Calculated properties

Formula; Symmetry; Method; Result
Mn3Al5; I4/mmm, #139; r2SCAN; shortest Mn–Al distance 2.63 Å
Mg3InGa4; Pmma, #51; r2SCAN; "shortest Mg–Ga distance 2.91 Å; dNN(Ga–Ga) 2.92 Å; shortest In–Ga distance 3.03 Å"
Rh2AuSi; P4/mmm; r2SCAN; "shortest Rh–Si distance 2.45 Å; dNN(Au–Au) 2.86 Å"
K2U2VSe6; C2/m, #12; r²SCAN+rVV10; "shortest V–Se distance 2.70 Å; shortest U–Se distance 2.83 Å; shortest K–Se distance 3.25 Å"
Li14Mn2S9; P-3, #147; r2SCAN; "shortest Mn–S distance 2.39 Å; shortest Li–S distance 2.41 Å"
EuPd3S4; Pm-3n, #223; r2SCAN; "shortest Pd–S distance 2.37 Å; shortest Eu–S distance 2.90 Å"
RaBi2Nb2O9; Fmm2, #42; r2SCAN; "shortest Nb–O distance 1.86 Å; shortest Bi–O distance 2.15 Å; shortest Ra–O distance 2.79 Å"
Ti6NiSn2; P-62m, #189; r2SCAN; "shortest Ti–Ni distance 2.44 Å; shortest Ti–Sn distance 2.85 Å"
V6MnIn; Pm-3, #200; r2SCAN; "dNN(V–V) 2.28 Å; shortest V–Mn distance 2.67 Å; shortest V–In distance 2.73 Å"
KNa3U2Se6; C2/m, #12; r²SCAN+rVV10; "shortest U–Se distance 2.69 Å; shortest Na–Se distance 2.91 Å; shortest K–Se distance 3.16 Å"
BiIn2GaI6; R3, #146; r²SCAN+rVV10; "shortest Bi–I distance 3.08 Å; shortest Ga–I distance 3.10 Å; shortest In–I distance 3.48 Å"
RbPaSe2S; P4/mmm, #123; r²SCAN+rVV10; "shortest Pa–S distance 2.60 Å; shortest Pa–Se distance 2.74 Å; shortest Rb–Se distance 3.78 Å"
Y6Ga2O; P2_1/c, #14; r2SCAN; "shortest Y–O distance 2.46 Å; shortest Y–Ga distance 2.91 Å"
Rb3Ce2SnS6; C2/m; r²SCAN+rVV10; "shortest Ce–S distance 2.80 Å; shortest Sn–S distance 2.91 Å; shortest Rb–S distance 3.27 Å"
Mg5Pd6Sb; Cmmm, #65; r2SCAN; "shortest Mg–Pd distance 2.73 Å; shortest Pd–Sb distance 2.76 Å"
Cs2ScInBr6; R-3, #148; r²SCAN+rVV10; "shortest Sc–Br distance 2.65 Å; shortest In–Br distance 3.13 Å; shortest Cs–Br distance 3.67 Å"
Li2ZnI4; Pnma, #62; r²SCAN+rVV10; "shortest Zn–I distance 2.58 Å; shortest Li–I distance 2.92 Å"
TiRhAu; Imm2, #44; r2SCAN; "shortest Ti–Rh distance 2.58 Å; shortest Rh–Au distance 2.78 Å"
MgZnGa; C2/m, #12; r2SCAN; "shortest Zn–Ga distance 2.50 Å; shortest Mg–Ga distance 2.88 Å"
La2CuAu; Pmn2_1, #31; r2SCAN; "shortest Cu–Au distance 2.85 Å; shortest La–Au distance 3.08 Å; shortest La–Cu distance 3.08 Å"
RbNa2SbO4; I-42m, #121; r2SCAN; "shortest Sb–O distance 1.89 Å; shortest Na–O distance 2.33 Å; shortest Rb–O distance 2.87 Å"
CsBa2Ni2H11; I4/mmm, #139; r2SCAN; "shortest Ni–H distance 1.52 Å; shortest Ba–H distance 2.76 Å; shortest Cs–H distance 2.99 Å"
RbYCu2Sb2; P-3m1; r²SCAN+rVV10; "shortest Cu–Sb distance 2.56 Å; shortest Y–Cu distance 3.06 Å; shortest Rb–Sb distance 3.72 Å"
K3GaTe3; P21/c; r²SCAN+rVV10; "shortest Ga–Te distance 2.59 Å; shortest K–Te distance 3.43 Å"
URu2Zn; P4/mmm, #123; r2SCAN; "shortest Ru–Zn distance 2.75 Å; shortest U–Ru distance 2.75 Å"
domeykite (Cu3As); -; r2SCAN; shortest Cu–As distance 2.40 Å
Y5Te5S2; C2/m, #12; r²SCAN+rVV10; "shortest Y–S distance 2.68 Å; shortest Y–Te distance 3.01 Å"
Zr2CoRhBi2; Pm; r2SCAN; "shortest Zr–Co distance 2.65 Å; shortest Co–Bi distance 2.67 Å; shortest Zr–Rh distance 2.73 Å; shortest Rh–Bi distance 2.75 Å"
LaPtAu4; R3m, #160; r2SCAN; "dNN(Au–Au) 2.75 Å; shortest Pt–Au distance 2.75 Å; shortest La–Au distance 3.21 Å"
SrAg7Zn5; Imm2; r2SCAN; "dNN(Zn–Zn) 2.60 Å; shortest Ag–Zn distance 2.68 Å; dNN(Ag–Ag) 2.79 Å; shortest Sr–Ag distance 3.26 Å"
SnTa3(PO4)6; R3; r2SCAN; "shortest P–O distance 1.51 Å; shortest Ta–O distance 1.95 Å; shortest Sn–O distance 2.02 Å"
Ca3CeTh2As6; C2/m; r²SCAN+rVV10; "shortest Ce–As distance 2.93 Å; shortest Th–As distance 2.97 Å; shortest Ca–As distance 3.03 Å"